Calculated properties

| compound | symmetry | case | method | remark | result |
|---|---|---|---|---|---|
| PuCaBa2O6 | C2/m, #12 | - | r2SCAN+U | - | sizes of spin moments (with spin-orbit coupling, Pu) 0.03 μB |
| TiSrO3 | R-3c, #167 | Co on the Ti site (Co_{Ti}), at the chemical potential limit most favorable to the defect | r2SCAN with HSE06 band edges | further charges may be stable; By its imaginary polar vibration the perfect crystal would distort at 0 K, and these numbers are for the undistorted form | formation energy with Fermi level in mid gap 0.20 eV |
| PtSrBa2 | Pnna, #52 | - | r2SCAN meta-GGA | - | field gradient Vzz (Pt) 5.88 ×10²¹ V/m²; field gradient's asymmetry (Pt) 0.08 |
| Ga3LaCaS7 | P21, #4 | - | r2SCAN meta-GGA | - | hole polaron mass 1.8 m_e |
| Zn8Au6Mn | R-3, #148 | - | r2SCAN meta-GGA | - | field gradient Vzz (Au) -7.77 ×10²¹ V/m²; field gradient's asymmetry (Au) 0.38 |
| AuCoY2 | Amm2, #38 | - | r2SCAN meta-GGA | - | Neel temperature 294 K; mean field temperature 400 K; Curie Weiss temperature 308 K; magnon bandwidth 267 meV; fastest magnon speed 33 km/s |
| GaIrBa2 | R3m, #160 | - | r2SCAN+rVV10 | - | states at Fermi level with spin-orbit coupling 0.89 per eV per atom |
| FeNiIr4Ga2 | P4/mmm | - | r2SCAN meta-GGA | - | field gradient Vzz (Ir) 0.40 ×10²¹ V/m²; field gradient's asymmetry (Ir) 0.98; quadrupole coupling size (Ir) 7.82 MHz; highest NQR line (Ir) 4.49 MHz |
| AuPd2 | C2/c, #15 | - | r2SCAN meta-GGA | - | universal anisotropy index 1.5 |
| VSmO3 | P21/c, #14 | - | r2SCAN+U | - | nearest neighbours (V–O) 1.98 Å; nearest neighbours (Sm–O) 2.33 Å |
| RuTl2Br2Cl4 | C2/m, #12 | - | r2SCAN+SOC | - | orbital moments (spins along b, Ru) 0.138 μB; orbital moments (spins along b, Br) 0.016 μB; orbital moments (spins along [−0.15 0 1], Ru) 0.112 μB |
| FeMnV6 | I4/mmm, #139 | - | r2SCAN+SOC | - | magnetic anisotropy constant -0.36 MJ/m³; magnetic anisotropy energy -0.038 meV per magnetic atom |